With HSE06 on r²SCAN geometries, we obtain for an O atom (bonded to 1 In and 3 Zn at 1.89 to 2.10 Å) in amorphous In-Zn-O with In:Zn = 1:3 (defect-free, quenched sample 7) (remark: such values missed their lab check; a learned potential made the glass) a C_Q(¹⁷O) of -4.00 MHz.

With ωB97X-D3(BJ), we obtain for the reactant complex of the gas-phase abstraction ReF6 + CH3 → ReF5 + CH3F (triplet) a S − S(separated reactants) at 298 K and 1 bar of -57.1 J/(mol K), a sum of Hirshfeld atomic charges Σq over the fragment from reactant 1 of 0.00 e and an α minus β electron population on the first reactant's atoms of 1.03.

Calculations on a lone Al adatom on an Cu-doped Al(111) surface (1/4 of top-layer sites substituted) with RPBE (remark: the same calculation in r2SCAN+rVV10 missed its lab check on metal adatoms; the added element's arrangement is assumed) yield an adatom adsorption energy, E_ads = E(slab+atom) − E(slab) − E(atom) of -2.810 eV.

With r²SCAN+rVV10, we obtain for one Ru atom adsorbed on two Cu monolayers grown pseudomorphically on Mo(110) (remark: this method missed its lab check on metal adatoms; functionals disagree on its spin; the added element's arrangement is assumed; one such structure, met by chance) an Ead from the free atom, after surface incorporation or rearrangement of -6.442 eV.

With RPBE//rev-vdW-DF2, we obtain for the elementary step SiH4* → SiH3* + H* on NbSi2(10-12) (Si termination) with CH3 pre-adsorbed at 7.8 per nm² (1.53 nm² cell) (remark: not checked against measurements; the surface itself rearranges; the layer rearranges into a higher form than its reference, and a lower one may exist; may include a further rebuilding of the surface) an energy change of the surface reaction, each species adsorbed on its own of -0.74 eV.

Calculations on SiH2I2* → SiH2I* + I* on Ni/Si-terminated NiSi(111) with 8.6 preadsorbed CO per nm² (1.16 nm² cell) with rev-vdW-DF2 (remark: this method missed its lab check on clean surfaces' barriers; the surface itself rearranges; it may split as it lands; the layer rearranges into a higher form than its reference, and a lower one may exist) yield an activation barrier relative to the adsorbed reactant of 1.99 eV.

With r²SCAN on HSE06 geometries, we obtain for the titanium-yttrium pair (Ti_{Hf}–Y_{Hf}) in polar orthorhombic HfO2 (No. 29) (charge 0, spin 1/2, about C1 symmetry, nucleus: O with 3 Hf at 2.05 to 2.15 Å, 2.71 Å from the atom with the most spin) (remark: a lower, rearranged state exists; the electron may be partly the host's own) a nuclear quadrupole coupling constant of ¹⁷O of 0.90 MHz and a spin density integrated over the atom's Voronoi cell of 0.046 electrons.

With DFT-r2SCAN, we obtain for the aluminum-sodium pair (Al_{Zn}–Na_{Zn}) in zinc oxide ZnO (charge 0, C1 symmetry, local vibrational mode: the 4th highest of 7, mostly of atoms other than the defect's Al) a normalized kinetic energy distribution (KED) weight in the mode for a neighboring O atom 1.80 Å away from the defect's Al of 0.38, a fractional contribution to the mode's kinetic energy from the larger contributor of 2 oxygen atoms 1.79 Å from the defect's aluminum of 0.26, a KE(O)/KE(mode) for O at 1.79 Å from defect Al (lower ratio of 2 such atoms) of 0.19, a normalized kinetic energy distribution (KED) weight in the mode for a neighboring O atom 1.75 Å away from the defect's Al of 0.08 and a KE(defect Al)/KE(mode) of 0.05.

Calculations on a single Ti adatom on Cu(111) under 1.5% of biaxial compression with RPBE (remark: the same calculation in r2SCAN+rVV10 missed its lab check on metal adatoms) yield an adatom adsorption energy, E_ads = E(slab+atom) − E(slab) − E(atom) of -2.898 eV.

With DFT-r2SCAN, we obtain for an added Rh atom in a-MgAl2O4 (charge +2, mean over cells' lowest sites) (remark: a learned potential made the glass) an atoms-in-molecules (AIM) charge on Rh of 0.91 e and a total spin moment M_tot of 1 μ_B.

Calculations on the Ru/o-HfO2/Ru stack in short circuit ((111)-oriented Pca2_1 film, (0001)-oriented metal) (6 cation planes thick, hcp Ru strained to fit the film, abrupt single-domain model, polarization counted from cubic fluorite, with 1/2 O removed and 1/2 N added for each outermost cation at its top interface, polarized away from the top interface, at the interface that the polarization points away from) with r²SCAN+rVV10 (remark: not checked against measurements) yield a N_contacts/A for Hf(film)–Ru(electrode) of 31.2 per nm², a shortest Hf(film)–Ru(electrode) distance of 2.79 Å and an average Hf(film)–Ru(electrode) contact distance of 3.31 Å.

With r²SCAN+rVV10, we obtain for the band of the bend of OH bonded to Si (the lower in wavenumber of 2 such; one mode per cell) at the reacting site after the step O-H* + SiMe3(NC4H8) → O-SiMe2(NC4H8)* + CH4 on OH-terminated α-cristobalite SiO2(101) with 4.9 single Si-OH groups per nm² (1.6 nm² cell) (remark: not checked against measurements; the product may have lower forms) an IR intensity per cell with the field normal to the surface of 9.2 km/mol.

Calculations on an N atom (in NH2; bonded to 2 H, and to 2 Pd of the surface) of the adsorbed product of the step NH3 → NH2* + H* (NH3 dissociates at a bond to H) on pristine Pd(111) (coverage 0.95 per nm²) with PBEsol ΔSCF on r²SCAN+rVV10 geometries (remark: not checked against measurements; the product may have lower forms) yield a N 1s BE shift from N with 3 bonded H neighbors in NH3 vapor (WF of the adsorbate-free surface added) of -2.25 eV.

Calculations on an O atom (bonded to 4 In; 1.74 Å from the defect) at interstitial H (charge +1; as a hydroxyl; nearest metals In at 2.6 Å, In at 2.6 Å, In at 2.6 Å, In at 2.7 Å and In at 2.8 Å) in amorphous In2O3 with LAK on r²SCAN geometries (remark: such values missed their lab check; a learned potential made the glass) yield a C_Q(¹⁷O) of 2.74 MHz.

With harmonic transition-state theory on optB88-vdW//rev-vdW-DF2, we obtain for the surface reaction CH2CC_ads → CHCC_ads + H_ads on CoSi2(110), Co/Si termination (remark: the same calculation in rev-vdW-DF2 missed its lab check on barriers) a log10 of the forward rate coefficient in s⁻¹ at 200 °C of 6.1, a log10 of the forward rate coefficient in s⁻¹ at 300 °C of 7.3, a log10 of the forward rate coefficient in s⁻¹ at 400 °C of 8.2 and a log₁₀(k_−1/s⁻¹), reverse step, per site with θ = 1 for each reacting adsorbate, T = 300 °C of 7.3.

Calculations on out-diffusion of H at the ε-TaN(10-11) surface terminated by N (the most weakly bound atom of an adsorbed layer of 9.5 H atoms/nm² (8 per cell), with the others left on the surface, from its most stable site up to 2.15 Å deep to that on the surface) with RPBE on rescaled rev-vdW-DF2 geometries (remark: not checked against measurements; the highest saddle may be that of a move along the surface; the saddle leads to a state with another adatom moved; not the effective barrier, as the route passes a lower minimum that would trap the atom) yield an ETS − EIS without zero-point energy of 1.30 eV.

Calculations on Si on Ga's site with added H near the interface of Al2O3 on Al0.25Ga0.75N(0001) (3.4 Å into the Al0.25Ga0.75N from interface 1, the Ga face, (0001), of Al0.25Ga0.75N against Al2O3) with DFT-HSE06 (remark: one site in one model; the passivant doesn't stay bonded at the defect; not checked against measurements) yield an Eb,H (positive if bound) w.r.t. interstitial H 5.0 Å into Al0.25Ga0.75N at EF = EV(Al0.25Ga0.75N) of -0.04 eV and an energy gained by moving H from an interstitial site 5.0 Å into Al0.25Ga0.75N to the bound site, EF at the gap centre of Al0.25Ga0.75N of -0.04 eV.

Calculations on CHCCHCCO adsorbed on Rh(100) with optB88-vdW//rev-vdW-DF2 (remark: the same calculation in rev-vdW-DF2 missed its lab check) yield an adsorbate binding energy (negative = attractive) of -5.60 eV and a reaction energy to form it from the gases CH4, H2O and H2 of 5.27 eV.

With r²SCAN+rVV10, we obtain for rhodium incorporated on the cadmium sublattice in ordered Mg0.75Cd0.25Te (No. 215) (an ordered alloy) a Bader charge of the Rh atom in charge state +2 of 0.01 e, a Bader charge of the Rh atom in charge state +1 of 0.09 e, a Bader charge of the Rh atom in charge state 0 of 0.16 e and a Bader charge of the Rh atom in charge state -1 of 0.01 e.

Calculations on the band of the Si-N stretch of N bonded to two C and Si (mixed with the symmetric N-C stretch of CH3 bonded to N; one mode per cell) at the reacting site after the step SiMe3(NMe2) → SiMe3* + NMe2* on bare p(2x2) Si(100) slab with buckled Si–Si dimers (1.2 nm² cell) with r²SCAN+rVV10 (remark: the product may have lower forms) yield a harmonic frequency ω of 669 cm^-1 and a harmonic vibrational frequency upon H-to-D isotopic substitution of 625 cm^-1.

Calculations on one impact of a neutral 5 eV O atom on ML MoS2 (incident along the normal, aimed at a point 0.1 Å from the highest Mo atom, on a line that passes 1.77 Å from S at the top and 1.80 Å from S at the top, slab at 0 K, depths below the host's highest atom, negative above it) with r²SCAN molecular dynamics (remark: one trajectory, not a mean) yield a distance of the incident particle from the nearest target atom 1.2 fs into the simulation of 3.36 Å, a distance of the incident particle from the nearest target atom 9.2 fs into the simulation of 2.85 Å, a distance of the incident particle from the nearest target atom 17.3 fs into the simulation of 2.38 Å, a distance of the incident particle from the nearest target atom 25.8 fs into the simulation of 1.99 Å, a distance of the incident particle from the nearest target atom 35.2 fs into the simulation of 1.72 Å and a distance of the incident particle from the nearest target atom 50 fs into the simulation of 1.44 Å.

With DFT (LDA), we obtain for (La, Al) co-substituted perovskite BaTiO3 (1 La on Ba sites and 1 Al on Ti sites per 8 formula units) (one quasi-random cell, stress-free, space group R3m, pseudocubic axes a ≤ b ≤ c) (remark: the same calculation in r2SCAN+rVV10 missed its lab check; the cell is polar, so this may be a frozen ferroelectric's response) a soft phonon frequency for polarization along a of 79 cm^-1, a soft TO mode frequency for E ∥ b of 79 cm^-1, a soft-mode frequency along the c axis of 79 cm^-1, a fractional soft-mode contribution to ε_ion along a of 0.38, a proportion of the ionic dielectric response along b arising from the soft phonon of 0.38 and a soft-mode fraction of the ionic dielectric constant along c of 0.38.

Calculations on an In atom (bonded to 4 O; to 5 O without the defect; 2.23 Å from the defect) at an O vacancy (charge 0; the missing O was bonded to 1 In, 1 Ga and 1 Zn; nearest metals Zn at 1.6 Å, Ga at 1.6 Å, In at 2.2 Å, Ga at 3.2 Å and Ga at 3.7 Å) in amorphous InGaZnO_x (In/Ga/Zn molar ratio 3/2/1) with LAK on r²SCAN geometries (remark: such values missed their lab check, which had only other elements; a learned potential made the glass) yield a ¹¹⁵In quadrupolar coupling constant C_Q of -192 MHz.

With ωB97X-D3(BJ), we obtain for the protolytic elimination of CH3CHCH2 from Mo(CH2CHCH2)4 + HCl to form Mo(CH2CHCH2)3Cl in the gas phase a S(TS) − ΣS(isolated starting reactants) at 298 K and 1 bar for step 1 of 2 on the singlet path of -130.4 J/(mol K) and a ZPE contribution to ΔH‡ referenced to infinitely separated reactants (singlet channel, step 1 of 2) of 1.7 kJ mol⁻¹.

With RPBE on r²SCAN geometries, we obtain for hafnium diffusion by exchange with a vacancy in Zr (No. 194) (on Zr's site, paired with a vacancy of Zr) (remark: not checked against measurements) a migration barrier within the (001) plane of 0.85 eV, an Em (3D), upper bound of 0.93 eV, an energy of the highest solute–vacancy exchange transition state above the lowest-energy solute–vacancy pair of 0.85 eV and a solute–vacancy binding energy (positive = attractive) of 0.01 eV.

Calculations on the carbon-silicon pair (C_{O}–Si_{Hf}) in ordered Hf0.5Zr0.5O2 (No. 7) (polar orthorhombic phase, Hf and Zr in alternate (001) planes, charge -1, spin 1/2, on the O site with 2 Hf and 2 Zr at a mean 2.19 Å, about C1 symmetry, nucleus: O with 1 Si at 1.68 Å and 2 Zr at 2.07 to 2.27 Å, 2.64 Å from the atom with the most spin) with DD-PBE0 on HSE06 geometries (remark: this charge is never the stable one) yield an isotropic ¹⁷O hyperfine constant A_iso of -13.1 MHz, a ¹⁷O dipolar hyperfine coupling T (A∥ = a_iso + 2T) of -4.91 MHz, a nuclear quadrupole coupling constant of ¹⁷O of 3.15 MHz and a spin density integrated over the atom's Voronoi cell of 0.031 electrons.

With TASK on r²SCAN geometries, we obtain for BAs (space group F-43m) doped with 5.7×10²⁰ cm⁻³ Te occupying 1.56% of the As sublattice (periodic array of neutral dopants, at the undoped r2SCAN lattice, no spin-orbit coupling) (remark: not checked against measurements) a root-mean-square matrix element for electron scattering by dopants, multiplied by the cell volume, at wavevector transfer 0.66 Å⁻¹ and 0.01 eV from the band edge of 35 eV Å³.

Calculations on interstitial O near SiO2-covered polar faces of Al0.25Ga0.75N (0.5 Å into the amorphous SiO2 from interface 2, the N face, (000-1), of Al0.25Ga0.75N against SiO2, bonded to 1 Ga + 1 Si at charge +2, bonded to 1 Ga + 1 Si at charge -2) with DFT-HSE06 (remark: one site in one model; includes a wider rearrangement of the stack; the defect moves or rebonds away from this site; an unsure charge correction; its depth differs with its charge; this method missed its lab check) yield a disproportionation energy U_eff for 2 D^q → D^(q+1) + D^(q−1), q = -1 of -2.57 eV.

Calculations on the HBr/α-MoO3(010) adsorption system (10.8 molecules nm⁻², initially clean surface) (1.29 nm² cell) with r²SCAN+rVV10 (remark: a rebuilt layer, which a real surface needn't reach; the slab may be too thin) yield a mean Bader charge of lifted surface Mo bonded to 3 Br from the added atoms, before modification of 2.80 e, a Bader charge after modification (mean), lifted surface Mo bonded to 3 added Br of 2.35 e, a Mo–O bond length before modification, averaged over the intact back bonds of raised surface Mo bonded to 3 added Br of 2.180 Å and an average post-modification Mo–O bond distance over the unbroken backbonds of lifted surface Mo coordinated to 3 added Br of 1.708 Å.

With DFT-r2SCAN, we obtain for V_In near the interface of coherently strained In0.5Ga0.5As on InP(001) (2.2 Å into the In0.5Ga0.5As from interface 1, at a site bonded to 4 As) (remark: one site in one model; a metastable level in HSE06; a broken-symmetry spin state; the same calculation in HSE06 missed its lab check) a thermodynamic charge transition level ε(-1/-2) referenced to the In0.5Ga0.5As valence band maximum of 0.14 eV.

Calculations on the magnesium-vacancy pair (Mg_{Zr}–Va_{O}) in monoclinic ZrO2 (No. 14) (charge +1, spin 1/2, on the O site with 3 Zr at a mean 2.09 Å, about C1 symmetry, nucleus: Zr with 7 O at 2.04 to 2.28 Å, 4.64 Å from the atom with the most spin) with DD-PBE0 on HSE06 geometries (remark: this charge is never the stable one) yield an e²qQ/h (⁹¹Zr) of -24.4 MHz and a spin density integrated over the atom's Voronoi cell of 0.002 electrons.

Calculations on gaseous IrCp(CO)(PF3) (name: carbonyl(cyclopentadienyl)(trifluorophosphine)iridium) with G0W0@ωB97X-D3(BJ)//ωB97X-D3(BJ) (remark: not checked against measurements) yield an ionisation energy of occupied level 7, counted from the highest, degenerate levels grouped of 13.2 eV, an ionisation energy of occupied level 8, counted from the highest, degenerate levels grouped of 13.8 eV, an ionisation energy of occupied level 9, counted from the highest, degenerate levels grouped of 14.1 eV, an ionisation energy of occupied level 10, counted from the highest, degenerate levels grouped of 14.8 eV, an ionisation energy of occupied level 11, counted from the highest, degenerate levels grouped of 15.1 eV and an ionisation energy of occupied level 12, counted from the highest, degenerate levels grouped of 15.1 eV.